Calculated properties

Formula & Symmetry & Case & Functional & Remark & Formation energy [eV] & lab value \\
\hline
Cs2BaThS4 & P2/m & neutral Ba vacancy, 32-atom cell, from the pure elements & PBEsol & - & 7.40 & - \\
Zr₂VCN₂ & P3m1, no. 156 & Vac_N⁰ (next to 6 Zr), 24-atom supercell, referenced to the pure elements & LDA & doubtful: it includes the strain energy of another functional's geometry & 4.03 & - \\
Cd₄S₃Se & P4̄m2, no. 115 & V_Se⁰, 32-atom supercell, referenced to the pure elements & r²SCAN+D4 & - & 3.07 & - \\
InBi₄Se₇ & P3̄m1, no. 164 & V_Bi⁰ (site 2 of 2), 36-atom supercell, referenced to the pure elements & PET-OMat-S (machine-learned potential) & doubtful: it includes the strain energy of another functional's geometry & 2.80 & - \\
BaIrP & P2₁3, no. 198 & V_Ir⁰, 48-atom supercell, referenced to the pure elements & HSE06 & doubtful: it includes the strain energy of another functional's geometry & 1.53 & - \\
Hg₇SeTe₆ & Cm, no. 8 & V_Hg⁰ (site 3 of 7), 42-atom supercell, referenced to the pure elements & HSE06 & doubtful: it includes the strain energy of another functional's geometry & 2.18 & - \\
Sc₃CoAu₂ & P4/mmm, no. 123 & Au_Sc⁰ (14-fold site), 24-atom supercell, referenced to the pure elements & r2SCAN & - & 0.97 & - \\
Nb₂WSi₆ & C222, no. 21 & V_W⁰, 36-atom supercell, referenced to the pure elements & HSE06 & doubtful: it includes the strain energy of another functional's geometry & 3.42 & - \\
Rh₃CoGa₄ & P4/mmm, no. 123 & V_Rh⁰ (14-fold site), 32-atom supercell, referenced to the pure elements & r2SCAN & doubtful & 1.39 & - \\
SrGa₂O₄ (strontium gallate) & I4̄2d, no. 122 & V_O⁰, 28-atom supercell, referenced to the pure elements & HSE06 & doubtful: it includes the strain energy of another functional's geometry & 4.60 & - \\
Ba2Ag3ZnAl4 & P-4m2 & neutral Zn vacancy, 40-atom cell, from the pure elements & r2SCAN & - & 1.08 & - \\
La₂FeSnO₆ & R3̄, no. 148 & Fe_La⁰, 40-atom supercell, referenced to the pure elements & PBEsol & not the ground state & 6.08 & - \\
NaBe₄As₃ & P4/mmm, no. 123 & V_As⁰ (4-fold site), 64-atom supercell, referenced to the pure elements & PET-OMat-S (machine-learned potential) & - & 2.58 & - \\
Si & Ia-3 & neutral Si vacancy, 32-atom cell, from the pure elements & PBEsol & - & 1.74 & Si (Fd-3m): vacancy formation energy = 3.6 eV (error 0.5 eV) \\
scheelite-type YVO4 & I41/a & neutral V-on-Y antisite, 24-atom cell, from the pure elements & optB86b-vdW & doubtful: it includes the strain energy of another functional's geometry & 6.06 & - \\
In₃GaSe₄ & P1, no. 1 & V_Ga⁰ (site 1 of 2), 32-atom supercell, referenced to the pure elements & r²SCAN+D4 & doubtful: it includes the strain energy of another functional's geometry & 2.66 & - \\
Pb4Cd3S7 & Cm & neutral H interstitial, 42-atom cell, from the pure elements & PBEsol & - & 1.35 & - \\
YPd₄P₂ & P4₂/mnm, no. 136 & V_Y⁰, 28-atom supercell, referenced to the pure elements & MS0 & doubtful: it includes the strain energy of another functional's geometry & 4.20 & - \\
ZrSSe & P2/m, no. 10 & S_Se⁰, 24-atom supercell, referenced to the pure elements & LDA & doubtful: it includes the strain energy of another functional's geometry & -0.49 & - \\
TiRhPdGa & I4̄m2, no. 119 & V_Ga⁰, 32-atom supercell, referenced to the pure elements & r²SCAN+SOC & - & 2.20 & - \\
W₂GaSi₃ & P4mm, no. 99 & V_Si⁰ (next to 4 Ga, 1 Si and 5 W), 24-atom supercell, referenced to the pure elements & PBEsol & - & 3.13 & - \\
MgPt₃ & I4/mmm, no. 139 & Pt_Mg⁰, Mg-rich limit, 32-atom supercell & revTPSS & doubtful: it includes the strain energy of another functional's geometry & 2.61 & - \\
Ti₂V₂CrC₅ & R3m, no. 160 & Vac_Ti⁰ (site 2 of 2), 40-atom supercell, referenced to the pure elements & r2SCAN & doubtful & 7.89 & - \\
La₈P₃NTe₄ & R3̄m, no. 166 & V_Te⁰ (site 2 of 2), 32-atom supercell, referenced to the pure elements & r²SCAN+SOC & doubtful: it includes the strain energy of another functional's geometry & 4.16 & - \\
cubic Hf3N4 & I-43d & neutral N interstitial, 28-atom cell, N-rich & LDA & doubtful: it includes the strain energy of another functional's geometry & 3.24 & - \\
Sn₃Si₁₃ & Cm, no. 8 & Liᵢ⁰, Si-rich limit, 32-atom supercell & r2SCAN & - & 0.26 & - \\
TaNb₂N₃ & P3̄m1, no. 164 & V_N⁰ (site 2 of 4), 48-atom supercell, referenced to the pure elements & PET-OMAD-S (machine-learned potential) & - & 2.33 & - \\
YPd₉In₂ & P4/mmm, no. 123 & Nᵢ⁰, 24-atom supercell, referenced to the pure elements & SevenNet-l3i5 (machine-learned potential) & - & 1.45 & - \\
Mg₄NiCu₂ & R3̄m, no. 166 & Mg_Ni⁰, 28-atom supercell, referenced to the pure elements & HSE06 & doubtful: it includes the strain energy of another functional's geometry & 0.79 & - \\
ScFe2Pt9 & P4/mmm & neutral Pt vacancy (site 3 of 4), 24-atom cell, from the pure elements & r2SCAN & not the ground state & 1.75 & - \\
Cd₆S₅Se & C2, no. 5 & V_S⁰ (site 2 of 3), 36-atom supercell, referenced to the pure elements & r²SCAN+SOC & doubtful: it includes the strain energy of another functional's geometry & 3.02 & - \\
In₄Ga₃AlSb₈ & Cm, no. 8 & In_Ga⁰ (site 3 of 3), 32-atom supercell, referenced to the pure elements & LDA & doubtful: it includes the strain energy of another functional's geometry & -0.11 & - \\